First-principles data

Q: What does r2SCAN give for an O atom (bonded to 1 In and 2 Ga; 2.77 Å from the defect) at an O vacancy (charge 0; the missing O was bonded to 2 In and 1 Ga; nearest metals Ga at 1.6 Å, In at 1.8 Å, In at 2.4 Å, Ga at 3.3 Å and Zn at 3.4 Å) in a-InGaZnO4 (cooling rate 3 K/ps) (remark: such values missed their lab check; a learned potential made the glass)?
A: The ¹⁷O C_Q is 4.86 MHz and the ηQ is 0.54.

Task: estimate the HSE06 on r²SCAN geometries result for an O atom (bonded to 3 In and 1 Ga; 2.89 Å from the defect) at interstitial H (charge +1; as a hydroxyl; nearest metals In at 2.6 Å, In at 2.7 Å, In at 2.8 Å, Ga at 3.0 Å and In at 3.2 Å) in non-crystalline In–Ga–Zn oxide with [In]:[Ga]:[Zn] = 10:1:1 (remark: such values missed their lab check; a learned potential made the glass).
Answer: ¹⁷O C_Q -2.47 MHz

Task: estimate the r2SCAN result for an O atom (bonded to 1 In, 1 Ga and 2 Zn at 1.88 to 2.12 Å) in amorphous In-Ga-Zn oxide (In:Ga:Zn = 1:1:2) (defect-free, quenched sample 2) (remark: such values missed their lab check; a learned potential made the glass).
Answer: ¹⁷O C_Q -2.53 MHz and ηQ 0.55

Task: estimate the LAK on r²SCAN geometries result for an O atom (bonded to 2 In, 1 Ga and 1 Zn; 2.75 Å from the defect) at interstitial H (charge +1; as a hydroxyl; nearest metals In at 2.6 Å, In at 2.6 Å, In at 2.7 Å, Ga at 2.8 Å and In at 3.0 Å) in non-crystalline In–Ga–Zn oxide with [In]:[Ga]:[Zn] = 4:2:3 (remark: such values missed their lab check; a learned potential made the glass; the sign means little, as η is near 1).
Answer: ¹⁷O C_Q -2.34 MHz

Q: What does HSE06 on r²SCAN geometries give for an O atom (bonded to 2 In and 1 Ga; 2.59 Å from the defect) at an O vacancy (charge +2; the missing O was bonded to 2 In and 2 Zn; nearest metals Zn at 2.2 Å, Zn at 2.4 Å, In at 2.5 Å, In at 2.7 Å and Ga at 2.9 Å) in non-crystalline In–Ga–Zn oxide with [In]:[Ga]:[Zn] = 2:1:1 (remark: such values missed their lab check; a learned potential made the glass; includes a lasting rearrangement of the glass)?
A: The ¹⁷O C_Q is 4.68 MHz.

Task: estimate the r2SCAN result for an O atom (bonded to 3 Ga; 3.76 Å from the defect) at interstitial H (charge -1; as a hydroxyl; nearest metals Zn at 2.4 Å, Ga at 2.5 Å, Zn at 2.6 Å, Ga at 2.7 Å and Zn at 2.7 Å) in non-crystalline In–Ga–Zn oxide with [In]:[Ga]:[Zn] = 1:2:1 (remark: such values missed their lab check; a learned potential made the glass; it may ionize in a larger cell; metals trap two of the electrons, and in HSE06 such forms are almost never as stable as charge +1).
Answer: ¹⁷O C_Q 4.74 MHz and ηQ 0.41

Task: estimate the LAK on r²SCAN geometries result for an O atom (bonded to 3 In; 3.78 Å from the defect) at an O vacancy (charge +2; the missing O was bonded to 2 In and 1 Ga; nearest metals In at 2.0 Å, In at 2.4 Å, Ga at 2.6 Å, Ga at 3.0 Å and Ga at 3.4 Å) in non-crystalline In–Ga–Zn oxide with [In]:[Ga]:[Zn] = 3:2:1 (remark: such values missed their lab check; a learned potential made the glass).
Answer: ¹⁷O C_Q 4.63 MHz

Q: What does HSE06 on r²SCAN geometries give for an O atom (bonded to 3 In and 1 Ga at 1.98 to 2.18 Å) in amorphous In-Ga-Zn oxide (In:Ga:Zn = 3:1:1) (defect-free, quenched sample 4) (remark: such values missed their lab check; a learned potential made the glass)?
A: The ¹⁷O C_Q is 1.79 MHz.

Task: estimate the r2SCAN result for an O atom (bonded to 1 In and 2 Ga; 3.41 Å from the defect) at an O vacancy (charge +2; the missing O was bonded to 1 In and 2 Ga; nearest metals Ga at 2.3 Å, Ga at 2.3 Å, Ga at 2.6 Å, Ga at 2.8 Å and In at 3.1 Å) in amorphous ternary oxide containing indium and gallium in a mole ratio of 1 to 1 (remark: such values missed their lab check; a learned potential made the glass).
Answer: ¹⁷O C_Q 2.57 MHz and ηQ 0.70

Task: estimate the r2SCAN result for an O atom (bonded to 1 In, 1 Ga and 1 Zn; 4.00 Å from the defect) at interstitial H (charge -1; as a hydroxyl; nearest metals Zn at 2.6 Å, Ga at 2.6 Å, Ga at 2.7 Å, In at 3.3 Å and In at 3.3 Å) in amorphous In-Ga-Zn oxide (In:Ga:Zn = 1:3:2) (remark: such values missed their lab check; a learned potential made the glass; metals trap two of the electrons, and in HSE06 such forms are almost never as stable as charge +1).
Answer: ¹⁷O C_Q 4.68 MHz and ηQ 0.68

Task: estimate the LAK on r²SCAN geometries result for an O atom (bonded to 2 In and 2 Ga at 1.97 to 2.22 Å) in amorphous ternary oxide containing indium and gallium in a mole ratio of 1 to 5 (quenched, defect-free, sample ID 2) (remark: such values missed their lab check; a learned potential made the glass).
Answer: ¹⁷O C_Q 1.62 MHz

Task: estimate the LAK on r²SCAN geometries result for an O atom (bonded to 4 Zn; to 1 In and 3 Zn without the defect; 3.47 Å from the defect) at an O vacancy (charge 0; the missing O was bonded to 2 In and 2 Zn; nearest metals In at 1.7 Å, Zn at 2.3 Å, In at 2.5 Å, Zn at 2.6 Å and Zn at 3.1 Å) in amorphous ternary oxide containing indium and zinc in a mole ratio of 1 to 3 (remark: such values missed their lab check; a learned potential made the glass; it may ionize in a larger cell; includes a lasting rearrangement of the glass).
Answer: ¹⁷O C_Q -2.04 MHz

Task: estimate the r²SCAN with semicore states result for an O atom (bonded to 1 In, 1 Ga and 2 Zn at 1.90 to 2.48 Å) in non-crystalline In–Ga–Zn oxide with [In]:[Ga]:[Zn] = 3:1:2 (quenched, defect-free, sample ID 5) (remark: such values missed their lab check; a learned potential made the glass).
Answer: ¹⁷O C_Q 3.38 MHz

Task: estimate the r²SCAN with semicore states result for an O atom (bonded to 2 Ga and 1 Zn at 1.85 to 2.10 Å) in amorphous ternary oxide containing gallium and zinc in a mole ratio of 1 to 1 (quenched, defect-free, sample ID 2) (remark: such values missed their lab check; a learned potential made the glass).
Answer: ¹⁷O C_Q 5.35 MHz

Task: estimate the r2SCAN result for an O atom (bonded to 4 In; 3.82 Å from the defect) at an O vacancy (charge 0; the missing O was bonded to 4 In; nearest metals In at 2.0 Å, In at 2.0 Å, In at 2.4 Å, In at 2.7 Å and In at 4.0 Å) in amorphous In2O3 (remark: such values missed their lab check; a learned potential made the glass; it may ionize in a larger cell).
Answer: ¹⁷O C_Q -2.36 MHz and ηQ 0.56

Q: What does HSE06 on r²SCAN geometries give for an O atom (of a hydroxyl; neighbours In at 2.17 Å (which has 6 O), In at 2.24 Å (6 O), In at 2.28 Å (6 O); H at 0.988 Å; 0.99 Å from the defect) at interstitial H (charge +1; as a hydroxyl; nearest metals In at 2.3 Å, Ga at 2.6 Å, In at 2.6 Å, In at 2.7 Å and Ga at 2.9 Å) in non-crystalline In–Ga–Zn oxide with [In]:[Ga]:[Zn] = 2:2:1 (remark: such values missed their lab check; a learned potential made the glass)?
A: The ¹⁷O C_Q is -4.31 MHz and the ηQ is 0.69.

Q: What does LAK on r²SCAN geometries give for an O atom (bonded to 2 In and 1 Zn at 1.99 to 2.18 Å) in amorphous ternary oxide containing indium and zinc in a mole ratio of 2 to 1 (quenched, defect-free, sample ID 1) (remark: such values missed their lab check; a learned potential made the glass)?
A: The ¹⁷O C_Q is -3.29 MHz.

Q: What does LAK on r²SCAN geometries give for an O atom (bonded to 1 In and 3 Zn; 3.38 Å from the defect) at an O vacancy holding one H (charge -1; as H on metal; the missing O was bonded to 1 In and 2 Ga; nearest metals Zn at 1.7 Å, In at 1.8 Å, In at 2.3 Å, In at 2.4 Å and Ga at 3.5 Å) in non-crystalline In–Ga–Zn oxide with [In]:[Ga]:[Zn] = 4:1:1 (remark: such values missed their lab check; a learned potential made the glass; metals trap two of the electrons, and in HSE06 such forms are almost never as stable as charge +1)?
A: The ¹⁷O C_Q is 1.14 MHz.

Q: What does r2SCAN give for an O atom (bonded to 3 Ga; 3.39 Å from the defect) at an O vacancy (charge 0; the missing O was bonded to 3 Ga; nearest metals Ga at 1.2 Å, Ga at 1.9 Å, Ga at 2.5 Å, Ga at 3.3 Å and Ga at 3.4 Å) in Ga2O3 (amorphous) (remark: such values missed their lab check; a learned potential made the glass; includes a lasting rearrangement of the glass)?
A: The ¹⁷O C_Q is -5.79 MHz and the ηQ is 0.53.

Q: What does LAK on r²SCAN geometries give for an O atom (bonded to 2 Ga and 1 Zn; 3.42 Å from the defect) at an O vacancy holding one H (charge -1; as H on metal; the missing O was bonded to 2 Ga and 1 Zn; nearest metals Ga at 1.4 Å, Zn at 1.5 Å, Ga at 2.1 Å, Zn at 3.1 Å and Ga at 3.3 Å) in amorphous ternary oxide containing gallium and zinc in a mole ratio of 2 to 1 (remark: such values missed their lab check; a learned potential made the glass; metals trap two of the electrons, and in HSE06 such forms are almost never as stable as charge +1)?
A: The ¹⁷O C_Q is 5.13 MHz.

Task: estimate the HSE06 on r²SCAN geometries result for an O atom (bonded to 4 In; 3.23 Å from the defect) at an O vacancy holding one H (charge +1; as H on metal; the missing O was bonded to 3 In and 1 Ga; nearest metals In at 2.0 Å, In at 2.2 Å, In at 2.3 Å, Ga at 2.9 Å and In at 3.7 Å) in amorphous ternary oxide containing indium and gallium in a mole ratio of 3 to 1 (remark: such values missed their lab check; a learned potential made the glass; the sign means little, as η is near 1).
Answer: ¹⁷O C_Q -1.74 MHz

Task: estimate the r2SCAN result for an O atom (bonded to 1 Ga and 3 Zn; 3.86 Å from the defect) at an O vacancy (charge +2; the missing O was bonded to 1 Ga and 2 Zn; nearest metals Zn at 2.3 Å, Zn at 2.6 Å, Zn at 2.7 Å, Zn at 2.7 Å and Ga at 3.1 Å) in amorphous ternary oxide containing gallium and zinc in a mole ratio of 1 to 5 (remark: such values missed their lab check; a learned potential made the glass; includes a lasting rearrangement of the glass).
Answer: ¹⁷O C_Q -2.70 MHz and ηQ 0.21

Task: estimate the LAK on r²SCAN geometries result for an O atom (bonded to 3 In and 1 Ga; 3.31 Å from the defect) at an O vacancy (charge 0; the missing O was bonded to 1 In and 2 Ga; nearest metals Ga at 1.6 Å, Ga at 1.6 Å, In at 2.7 Å, Ga at 3.2 Å and Zn at 3.3 Å) in non-crystalline In–Ga–Zn oxide with [In]:[Ga]:[Zn] = 2:1:2 (remark: such values missed their lab check; a learned potential made the glass).
Answer: ¹⁷O C_Q -3.30 MHz

Q: What does r2SCAN give for an O atom (bonded to 4 Zn; 3.13 Å from the defect) at an O vacancy (charge 0; the missing O was bonded to 4 Zn; nearest metals Zn at 1.5 Å, Zn at 1.8 Å, Zn at 1.9 Å, Zn at 3.2 Å and Zn at 3.3 Å) in non-crystalline In–Ga–Zn oxide with [In]:[Ga]:[Zn] = 1:1:4 (remark: such values missed their lab check; a learned potential made the glass)?
A: The ¹⁷O C_Q is -2.39 MHz and the ηQ is 0.36.

Task: estimate the HSE06 on r²SCAN geometries result for an O atom (bonded to 2 In, 1 Ga and 1 Zn; 3.98 Å from the defect) at interstitial H (charge -1; as a hydroxyl; nearest metals Zn at 2.3 Å, Zn at 2.6 Å, Zn at 2.6 Å, In at 2.7 Å and Ga at 3.0 Å) in non-crystalline In–Ga–Zn oxide with [In]:[Ga]:[Zn] = 5:1:3 (remark: such values missed their lab check; a learned potential made the glass; it may ionize in a larger cell; metals trap two of the electrons, and in HSE06 such forms are almost never as stable as charge +1; the sign means little, as η is near 1).
Answer: ¹⁷O C_Q 2.36 MHz